crystal, system, functional, remark, result
cyclo[CH(SiCl)CHCHCHCH] on the Si termination of PtSi(011) (axis setting b < a < c), -, r2SCAN+rVV10//rev-vdW-DF2, the same calculation in rev-vdW-DF2 missed its lab check, "formation energy referenced to gas-phase HCl, SiH4, CH4 and H2 3.63 eV"
Ti(NH2)(HI)I on the N/Ti-terminated (100) surface of TiN, -, optB88-vdW//rev-vdW-DF2, "the same calculation in rev-vdW-DF2 missed its lab check; some starts fell apart, so it may be short-lived", "formation energy (reference phases: Ti(s), HI(g), NH3(g), H2(g)) -3.72 eV"
CN adsorbed on Al-terminated RuAl(100), -, rev-vdW-DF2, this method missed its lab check, "formation energy (gas-phase references: CH4, NH3, H2) 2.04 eV"
O interstitial defect near the interface between SiO2 and the underlying Si3N4, "0.5 Å into the amorphous Si3N4 from interface 1, bonded to 2 Si at charge +1, bonded to 2 Si at charge -2, Fermi level at the VBM of amorphous Si3N4, against O2 molecules", r2SCAN, one site in one model; the defect moves or rebonds away from this site; its depth differs with its charge; not checked against measurements, defect formation energy E_f for q = -1 -0.22 eV
Si vacancy near the SiO2/Si0.75Ge0.25(001) interface (Si0.75Ge0.25 strained to Si), "3.3 Å into the Si0.75Ge0.25 from interface 2, at a site bonded to 1 Ge + 3 Si, Fermi level at the VBM of Si0.75Ge0.25, against Si", HISS, one site in one model; the defect moves or rebonds away from this site; not checked against measurements, defect formation energy E_f for q = -1 3.68 eV
CH2NH2 adsorbed on Co/Si-terminated CoSi2(110), -, RPBE//rev-vdW-DF2, the same calculation in rev-vdW-DF2 missed its lab check, "formation energy (gas-phase references: CH4, NH3, H2) 1.02 eV"
amorphous InGaZnO4 with one O atom replaced by N, "Fermi level at the conduction band edge, reference states ½N2 and ½O2, oxygen site with original nearest neighbors Ga (1.92 Å) and Zn (1.94, 1.99, 2.06 Å)", r2SCAN, "a learned potential made the glass; not checked against measurements, and a related check on crystals missed; a single hole may be bound too weakly; one site in one model", E^f (q = 0) 4.63 eV
interstitial H near the interface of Al2O3 on As-terminated In0.5Ga0.5As(001), "5.0 Å into the amorphous Al2O3 from interface 1, the upper As-terminated (001) face of In0.5Ga0.5As against Al2O3, bonded to 1 O at charge +1, bonded to 2 Al at charge -1, Fermi level at the VBM of In0.5Ga0.5As, against H2 molecules", HSE06, one site in one model; its depth differs with its charge; not checked against measurements, defect formation energy E_f for q = -1 0.54 eV